Calculated properties

| compound | space group | method | remark | bulk over shear modulus | longitudinal sound speed [km/s] | transverse sound speed [km/s] | mean sound speed [km/s] | Debye temperature [K] | minimum lattice thermal conductivity [W/(m K)] |
|---|---|---|---|---|---|---|---|---|---|
| orthorhombic Sc2HfPt3Ge3 | Amm2 | DFT (r2SCAN) | metallic, and in good metals electrons carry most of the heat | 2.45 | 4.66 | 2.39 | 2.68 | 311 | 0.80 |